Calculated properties

Crystal  Space group  Case  Theory  Remark  Result
c-silicon  -  substitutional Al impurity adjacent to a Co interstitial defect, charge 0, spin 1, about C3v symmetry, nucleus: Si with 4 Si at 2.35 to 2.36 Å, 4.58 Å from the atom with the most spin, mean of 3 alike  DD-PBE0 on HSE06 geometries  -  N↑ − N↓ in the atom's Voronoi cell 0.009 electrons
β-silicon nitride  -  P substitutional on Si adjacent to a N vacancy, charge -1, spin 1/2, on the N site with 3 Si at a mean 1.74 Å, about C1 symmetry, nucleus: P with 3 N at 1.74 to 1.78 Å, part of the defect and with the most spin  DD-PBE0 on HSE06 geometries  this charge is never the stable one  N↑ − N↓ in the atom's Voronoi cell 0.223 electrons
IGZO (InGaZnO4)  No. 10  Se substitutional on O, Ga and Zn ordered in rows, charge +3, spin 1/2, on the O site with 1 Ga and 3 In at a mean 2.15 Å, about C1 symmetry, nucleus: Se with 1 O at 1.84 Å, 2 In at 2.50 to 2.89 Å and 1 Ga at 2.63 Å, part of the defect and with the most spin  r²SCAN on HSE06 geometries  this charge is never the stable one  N↑ − N↓ in the atom's Voronoi cell 0.444 electrons
monoclinic HfO2  P21/c  F on O's site next to N on O's site, charge -1, spin 1/2, on the O site with 4 Hf at a mean 2.20 Å and the O site with 3 Hf at a mean 2.08 Å, about C1 symmetry, nucleus: F with 3 Hf at 2.17 to 2.29 Å, part of the defect, 2.17 Å from the atom with the most spin  PBEsol on HSE06 geometries  -  N↑ − N↓ in the atom's Voronoi cell 0.009 electrons
4H-silicon carbide  -  O substitutional on C, 4H polytype, charge +1, spin 1/2, on the hexagonal site of C, about Cs symmetry, nucleus: Si with 4 C at 1.88 to 1.89 Å, 3.09 Å from the atom with the most spin, mean of 2 alike  r²SCAN on HSE06 geometries  -  N↑ − N↓ in the atom's Voronoi cell 0.011 electrons
alpha-alumina  -  As substitutional on Al, charge -3, spin 1/2, about C1 symmetry, nucleus: Al with 6 O at 1.85 to 2.02 Å, 2.67 Å from the atom with the most spin  HSE  this charge is never the stable one  N↑ − N↓ in the atom's Voronoi cell 0.053 electrons; s contribution to the site's PAW-sphere spin magnetisation 0.002 electrons; atomic p spin population ρ_p (PAW sphere) 0.007 electrons; integrated d spin density inside the atomic PAW sphere 0.008 electrons
ordered Hf0.5Zr0.5O2  No. 7  Ga substitutional on Hf, polar orthorhombic phase, Hf and Zr in alternate (001) planes, charge 0, spin 1/2, about C1 symmetry, nucleus: Hf with 7 O at 2.03 to 2.28 Å, 3.77 Å from the atom with the most spin  r²SCAN on HSE06 geometries  a lower, rearranged state exists  N↑ − N↓ in the atom's Voronoi cell -0.001 electrons
zinc-blende Si0.5Ge0.5  -  Fe interstitial defect, an ordered alloy, charge +1, spin 3/2, about C3v symmetry, nucleus: Si with 4 Ge at 2.38 to 2.44 Å and 1 Fe at 2.50 Å, 2.5 Å from the atom with the most spin  DD-PBE0 on HSE06 geometries  -  N↑ − N↓ in the atom's Voronoi cell 0.019 electrons